Calculated properties

According to DFT-LDA, C1 Se2 Ta1 V1 (P3m1) ((11-20) in-plane biaxial strain of +1.5%, no out-of-plane cell relaxation) has a DOS near EF (about ±0.2 eV) of 0.215 states/eV per atom, a ΔE vs. the undeformed cell of 3.848 meV atom⁻¹ and an average of the two in-plane principal stresses (tension taken as positive) of 2.615 GPa. At the HSE level, η-Ti3N2 (R-3m) shows a DOS near EF (about ±0.2 eV) of 0.260 states/eV per atom, a Voigt–Reuss–Hill shear modulus of 159.2 GPa, an E_VRH of 389.7 GPa, a second-order elastic constant C11 of 471.7 GPa, a second-order elastic constant C12 of 97.03 GPa and a second-order elastic constant C13 of 126.2 GPa. According to r2SCAN+SOC, intermetallic Au2AgZn4 (R-3m) (in the unit cell of Au2CuZn4) has a DOS near EF (about ±0.2 eV) of 0.243 states/eV per atom. According to GGA-PBEsol, RbFeSe2 (rubidium iron selenide) (I-4m2) (remark: not the ground state) has a DOS near EF (about ±0.2 eV) of 0.907 states/eV per atom, a mean Fermi speed of 2.974 10⁵ m/s, a degree of spin polarisation around EF of -14.54 %, a Voigt–Reuss–Hill shear modulus of 19.99 GPa, an E_VRH of 49.24 GPa and a second-order elastic constant C11 of 59.47 GPa. According to DFT-LDA, intermetallic Ti2MoPt (Fm-3m) (in the unit cell of Hf2MoPt) has a DOS near EF (about ±0.2 eV) of 0.485 states/eV per atom and a mean Fermi speed of 3.127 10⁵ m/s. According to SCAN, intermetallic Nb3Ti2Mo4 (P-3m1) (remark: doubtful) has a DOS near EF (about ±0.2 eV) of 1.007 states/eV per atom. At the r2SCAN+rVV10 level, D022 VAl3 shows a DOS near EF (about ±0.2 eV) of 0.214 states/eV per atom and a mean Fermi speed of 2.029 10⁵ m/s. According to WC, intermetallic Zn5AuCu2 (I4/mmm) has a DOS near EF (about ±0.2 eV) of 0.232 states/eV per atom. According to r²SCAN, intermetallic Ca2AuAl7 (P-4m2) (remark: doubtful) has a DOS near EF (about ±0.2 eV) of 0.170 states/eV per atom. At the DFT-LDA level, AuSb (gold antimonide) (Fm-3m) shows a DOS near EF (about ±0.2 eV) of 0.470 states/eV per atom, a mean Fermi speed of 12.99 10⁵ m/s, an intraband plasma frequency ωp (isotropic average) of 10.01 eV and an orientationally averaged ρλ figure of merit of 6.797 10⁻¹⁶ Ω m². According to SG4, Ti (P6/mmm) (remark: doubtful: the average over energy may be far from the value at the Fermi level itself, and can even change the other way) has a DOS near EF (about ±0.2 eV) of 0.976 states/eV per atom. According to HSE, Sr2RuCuSi2 (strontium ruthenium copper silicide) (P-4m2) has a DOS near EF (about ±0.2 eV) of 0.384 states/eV per atom. At the r²SCAN level, HfW3C2As2 (P3m1) shows a DOS near EF (about ±0.2 eV) of 0.432 states/eV per atom. According to HSE, intermetallic VRhZn (P4/nmm) (-3% (001) biaxial strain) (remark: doubtful: the average over energy may be far from the value at the Fermi level itself, and can even change the other way) has a DOS near EF (about ±0.2 eV) of 0.353 states/eV per atom. At the BLYP level, In2S (R-3m) (remark: doubtful: it relaxed to a cell whose proportions differ from the given one's by over 8%) shows a DOS near EF (about ±0.2 eV) of 0.048 states/eV per atom. According to r²SCAN, YPdAs (yttrium palladium arsenide) (P63mc) has a DOS near EF (about ±0.2 eV) of 0.342 states/eV per atom. According to rev-vdW-DF2, Pt6Al2B (platinum aluminum boride) (Fm-3m) has a DOS near EF (about ±0.2 eV) of 0.474 states/eV per atom. According to HLE17, HgScAu2Si2 (P-6m2) (+4.5% biaxial strain in the (0001) plane, other dimensions held) has a DOS near EF (about ±0.2 eV) of 0.325 states/eV per atom. At the GGA-PBEsol level, CuAl2-type Ta2Ni ((001) in-plane biaxial strain of +3%, no out-of-plane cell relaxation) shows a DOS near EF (about ±0.2 eV) of 0.990 states/eV per atom, a ΔE vs. the undeformed cell of 43.83 meV atom⁻¹ and an average of the two in-plane principal stresses (tension taken as positive) of 14.36 GPa. At the r²SCAN level, intermetallic TiPdZn2 (Pmmn) shows a DOS near EF (about ±0.2 eV) of 0.460 states/eV per atom. At the r²SCAN level, intermetallic TiNbMoCo (F-43m) shows a DOS near EF (about ±0.2 eV) of 0.500 states/eV per atom, a degree of spin polarisation around EF of 18.66 % and a largest local spin magnetic moment μ_spin of 1.113 Bohr magnetons. According to HSE, intermetallic TiAl5 (Amm2) has a DOS near EF (about ±0.2 eV) of 0.428 states/eV per atom. According to GGA-PBEsol, intermetallic Zr3Sn (Pm-3m) has a DOS near EF (about ±0.2 eV) of 1.262 states/eV per atom and a mean Fermi speed of 3.111 10⁵ m/s. At the HSE level, Mg2Sc6C (magnesium scandium carbide) (Fm-3m) (in the unit cell of Mg2Sc6O) shows a DOS near EF (about ±0.2 eV) of 0.519 states/eV per atom.